Q: What does r²SCAN give for AlGe (Imm2) (remark: metallic, and in good metals electrons carry most of the heat)?
A: The ratio of bulk to shear moduli (K/G) is 1.90, the longitudinal wave velocity is 5.47 km/s, the speed of sound (transverse waves) is 3.04 km/s, the average sound velocity is 3.39 km/s, the θ_D is 362 K and the minimum phonon thermal conductivity is 0.83 W/m·K.

Q: What does r²SCAN give for orthorhombic SnZn2Pt2RhY3 (Amm2) (remark: metallic, and in good metals electrons carry most of the heat)?
A: The ratio of bulk to shear moduli (K/G) is 3.26, the longitudinal wave velocity is 4.11 km/s, the speed of sound (transverse waves) is 1.92 km/s, the average sound velocity is 2.16 km/s, the θ_D is 236 K and the minimum phonon thermal conductivity is 0.60 W/m·K.

Task: estimate the r²SCAN result for orthorhombic Be2Rb2Si2O7 (Pnn2).
Answer: ratio of bulk to shear moduli (K/G) 2.30, longitudinal wave velocity 5.26 km/s, speed of sound (transverse waves) 2.76 km/s, average sound velocity 3.09 km/s, θ_D 375 K and minimum phonon thermal conductivity 1.0 W/m·K

Task: estimate the r²SCAN result for monoclinic Sn2Au4La3 (C2/m) (remark: metallic, and in good metals electrons carry most of the heat).
Answer: ratio of bulk to shear moduli (K/G) 2.30, longitudinal wave velocity 3.43 km/s, speed of sound (transverse waves) 1.80 km/s, average sound velocity 2.01 km/s, θ_D 204 K and minimum phonon thermal conductivity 0.45 W/m·K